{"formula": "RuRhAgAl", "sg": "F-43m", "xc": "r2SCAN meta-GGA", "V/N [Å^3/atom]": 14.4}
{"formula": "Zn4Te3Se", "sg": "P-43m, #215", "xc": "DFT-LDA", "longitudinal wave velocity of the polycrystalline aggregate [km/s]": 4.039, "v_t (polycrystal) [km/s]": 2.144, "Debye temperature Θ_D from the average sound velocity [K]": 241.9}